With r²SCAN+rVV10, we obtain for C<sub>4</sub>H<sub>6</sub>CuO<sub>6</sub> [#14] an electrons per atom (filled shells, Cu 3d) of 9.2, a band centre from the valence band top (filled shells, Cu 3d) of -1.93 eV, an electrons per atom (filled shells, H 1s) of 0.5, a band centre from the valence band top (filled shells, H 1s) of -6.01 eV, an electrons per atom (filled shells, C 2p) of 2.2 and a band centre from the valence band top (filled shells, C 2p) of -6.20 eV.

With DFT-r2SCAN, we obtain for IrAg<sub>3</sub>F<sub>6</sub> [#14] an electrons per atom (filled shells, Ag 4d) of 9.9, a band centre from the valence band top (filled shells, Ag 4d) of -2.03 eV, an electrons per atom (filled shells, Ir 5d) of 7.0, a band centre from the valence band top (filled shells, Ir 5d) of -1.85 eV, an electrons per atom (filled shells, F 2p) of 5.6 and a band centre from the valence band top (filled shells, F 2p) of -5.44 eV.

Calculations on SnPt<sub>2</sub>SrSb [#129] with DFT-r2SCAN yield an electrons per atom (filled shells, Pt 5d) of 9.2, a band centre from the Fermi level (filled shells, Pt 5d) of -3.52 eV, an electrons per atom (filled shells, Sn 5s) of 1.5, a band centre from the Fermi level (filled shells, Sn 5s) of -7.82 eV, an electrons per atom (filled shells, Sn 5p) of 2.9 and a band centre from the Fermi level (filled shells, Sn 5p) of -3.36 eV.

Calculations on Al<sub>12</sub>Au<sub>7</sub>La<sub>2</sub> [#147] with DFT-r2SCAN yield an electrons per atom (filled shells, La 5d) of 2.2, a band centre from the Fermi level (filled shells, La 5d) of -2.71 eV, an electrons per atom (filled shells, La 4f) of 0.2, a band centre from the Fermi level (filled shells, La 4f) of -1.89 eV, an electrons per atom (filled shells, Au 5d) of 9.5 and a band centre from the Fermi level (filled shells, Au 5d) of -6.03 eV.

Calculations on Zr<sub>5</sub>SiBi<sub>3</sub> [#193] with DFT-r2SCAN yield an electrons per atom (filled shells, Bi 6p) of 3.5 and a band centre from the Fermi level (filled shells, Bi 6p) of -3.90 eV.

With DFT-r2SCAN, we obtain for Ni<sub>8</sub>Ge<sub>2</sub>P [#71] an electrons per atom (filled shells, Ni 3d) of 8.9, a band centre from the Fermi level (filled shells, Ni 3d) of -2.08 eV, an electrons per atom (filled shells, Ge 4s) of 1.4, a band centre from the Fermi level (filled shells, Ge 4s) of -10.21 eV, an electrons per atom (filled shells, Ge 4p) of 3.2 and a band centre from the Fermi level (filled shells, Ge 4p) of -4.79 eV.

With r²SCAN+U, we obtain for V<sub>10</sub>SrO<sub>15</sub> [#64] an electrons per atom (filled shells, V 3d) of 3.2, a band centre from the valence band top (filled shells, V 3d) of -2.52 eV, an electrons per atom (filled shells, O 2p) of 5.1 and a band centre from the valence band top (filled shells, O 2p) of -4.96 eV.

With DFT-r2SCAN, we obtain for GaRuY<sub>4</sub> [#15] an electrons per atom (filled shells, Ga 4p) of 2.6 and a band centre from the Fermi level (filled shells, Ga 4p) of -1.48 eV.

Calculations on NiLaSi<sub>2</sub> [#65] with DFT-r2SCAN yield an electrons per atom (filled shells, Si 3p) of 2.9 and a band centre from the Fermi level (filled shells, Si 3p) of -3.42 eV.

With DFT-r2SCAN, we obtain for Zn<sub>2</sub>Ni<sub>2</sub>Mn [#12] an electrons per atom (filled shells, Mn 3d) of 5.7, a band centre from the Fermi level (filled shells, Mn 3d) of -2.86 eV, an electrons per atom (filled shells, Ni 3d) of 9.0, a band centre from the Fermi level (filled shells, Ni 3d) of -1.82 eV, an electrons per atom (filled shells, Zn 3d) of 10 and a band centre from the Fermi level (filled shells, Zn 3d) of -7.56 eV.

With r²SCAN+rVV10, we obtain for PdBiTe [#31] an electrons per atom (filled shells, Te 5s) of 1.8, a band centre from the Fermi level (filled shells, Te 5s) of -11.73 eV, an electrons per atom (filled shells, Te 5p) of 4.2 and a band centre from the Fermi level (filled shells, Te 5p) of -3.42 eV.

Calculations on Cu<sub>2</sub>RuSc<sub>3</sub> [#65] with DFT-r2SCAN yield an electrons per atom (filled shells, Sc 3d) of 1.9, a band centre from the Fermi level (filled shells, Sc 3d) of -2.02 eV, an electrons per atom (filled shells, Ru 4d) of 7.6, a band centre from the Fermi level (filled shells, Ru 4d) of -2.16 eV, an electrons per atom (filled shells, Cu 3d) of 9.7 and a band centre from the Fermi level (filled shells, Cu 3d) of -3.34 eV.

Calculations on ordered BaPd<sub>2</sub>Sn<sub>0.5</sub>Ge<sub>1.5</sub> [#115] with DFT-r2SCAN yield an electrons per atom (filled shells, Sn 5p) of 2.8, a band centre from the Fermi level (filled shells, Sn 5p) of -2.75 eV, an electrons per atom (filled shells, Ge 4s) of 1.6, a band centre from the Fermi level (filled shells, Ge 4s) of -8.46 eV, an electrons per atom (filled shells, Ge 4p) of 3.0 and a band centre from the Fermi level (filled shells, Ge 4p) of -2.78 eV.

With DFT-r2SCAN, we obtain for Cu<sub>2</sub>CoSc<sub>2</sub> [#139] an electrons per atom (filled shells, Sc 3d) of 2.0, a band centre from the Fermi level (filled shells, Sc 3d) of -1.89 eV, an electrons per atom (filled shells, Co 3d) of 7.9, a band centre from the Fermi level (filled shells, Co 3d) of -1.89 eV, an electrons per atom (filled shells, Cu 3d) of 9.7 and a band centre from the Fermi level (filled shells, Cu 3d) of -3.15 eV.

With DFT-r2SCAN, we obtain for ScTi3Sn2C2 [P3m1] an electrons per atom (filled shells, Sc 3d) of 1.9, a band centre from the Fermi level (filled shells, Sc 3d) of -2.37 eV, an electrons per atom (filled shells, Ti 3d) of 2.8, a band centre from the Fermi level (filled shells, Ti 3d) of -2.47 eV, an electrons per atom (filled shells, Sn 5s) of 1.5 and a band centre from the Fermi level (filled shells, Sn 5s) of -7.59 eV.

With DFT-r2SCAN, we obtain for Ni<sub>5</sub>MnSc<sub>6</sub> [#51] an electrons per atom (filled shells, Sc 3d) of 2.0, a band centre from the Fermi level (filled shells, Sc 3d) of -2.08 eV, an electrons per atom (filled shells, Mn 3d) of 5.5, a band centre from the Fermi level (filled shells, Mn 3d) of -3.51 eV, an electrons per atom (filled shells, Ni 3d) of 8.9 and a band centre from the Fermi level (filled shells, Ni 3d) of -2.13 eV.